{"formula": "orthorhombic Y₂Rh₂CuSi₃", "sg": "#38", "xc": "r²SCAN", "elastic constant (C11) [GPa]": 267, "elastic constant (C12) [GPa]": 95.9, "elastic constant (C13) [GPa]": 83.8, "elastic constant (C22) [GPa]": 228, "elastic constant (C23) [GPa]": 84.3, "elastic constant (C33) [GPa]": 245}
{"formula": "triclinic C₂₂H₂₄CuN₄O₄", "sg": "#2", "xc": "r2SCAN+rVV10", "elastic constant (C45) [GPa]": 0.3, "elastic constant (C46) [GPa]": -3.5, "elastic constant (C56) [GPa]": 3.6}
{"formula": "orthorhombic LuRhIn", "sg": "#62", "xc": "r²SCAN", "elastic constant (C11) [GPa]": 146, "elastic constant (C12) [GPa]": 95.5, "elastic constant (C13) [GPa]": 78.0, "elastic constant (C22) [GPa]": 126, "elastic constant (C23) [GPa]": 123, "elastic constant (C33) [GPa]": 157}
{"formula": "CrP4", "sg": "Cc", "xc": "r²SCAN", "elastic constant (C46) [GPa]": 3.8}